DFT results

When an In atom (neighbours O at 2.12, 2.15, 2.17, 2.17, 2.18 and 2.20 Å; nearest metal In at 3.15 Å; 2.85 Å from the defect) at interstitial H (charge +1; as a hydroxyl; nearest metals In at 2.5 Å, In at 2.6 Å, In at 2.7 Å, In at 2.7 Å and In at 2.7 Å) in In2O3 in the amorphous phase is calculated with LAK ΔSCF on r²SCAN geometries (remark: not checked against measurements; a learned potential made the glass; without the cell's charged background, about 0.2 eV higher per unit of positive charge), the core-electron binding energy shift ΔCEBE of In 3d from the In mean in the defect-free film is 0.00 eV.
We ran LAK ΔSCF on r²SCAN geometries on an In atom (with a share of the trapped electrons; neighbours O at 2.06, 2.13 and 2.22 Å; nearest metal Zn at 2.92 Å; 5.11 Å from the defect) at interstitial H (charge -1; as a hydroxyl; nearest metals Zn at 2.3 Å, In at 2.6 Å, In at 2.7 Å, In at 2.8 Å and Ga at 2.9 Å) in low-density amorphous InGaZnO4 (4.75 g/cm³) (remark: not checked against measurements; a learned potential made the glass; metals trap two of the electrons, and in HSE06 such forms are almost never as stable as charge +1; includes a lasting rearrangement of the glass; without the cell's charged background, about 0.2 eV higher per unit of positive charge) and found that its core-electron binding energy shift ΔCEBE of In 3d from the In mean in the defect-free film is -0.47 eV.
When an In atom (neighbours O at 2.08, 2.13, 2.19 and 2.22 Å; H at 1.80 Å; nearest metal Zn at 3.04 Å; 1.8 Å from the defect) at an O vacancy holding one H (charge +1; as H on metal; the missing O was bonded to 2 In, 1 Ga and 1 Zn; nearest metals In at 2.1 Å, Ga at 2.1 Å, In at 2.2 Å, Zn at 2.4 Å and Zn at 3.4 Å) in amorphous oxide with a metal composition of In:Ga:Zn = 4:1:1 is calculated with LAK ΔSCF on r²SCAN geometries (remark: not checked against measurements; a learned potential made the glass; without the cell's charged background, about 0.2 eV higher per unit of positive charge), the core-electron binding energy shift ΔCEBE of In 3d from the In mean in the defect-free film is 0.28 eV.
We ran LAK ΔSCF on r²SCAN geometries on the metal atom (of those within 4 Å) whose 1s level changes most at an O vacancy (charge +2) in amorphous oxide with a metal composition of In:Ga:Zn = 10:1:1 (remark: not checked against measurements; a learned potential made the glass; without the cell's charged background, about 0.2 eV higher per unit of positive charge; some sites aren't minima in HSE06; some sites include a lasting rearrangement of the glass) and found that its mean In 3d core-level binding-energy shift over 16 In sites (relative to the In mean in the defect-free film) is 0.40 eV, its min. ΔBE(In 3d) (16 In sites, vs. mean In BE of the defect-free film) is -0.09 eV and its shift in In 3d core-electron binding energy (ΔCEBE) from the In average of the film without defects, maximum of 16 indium sites is 1.01 eV.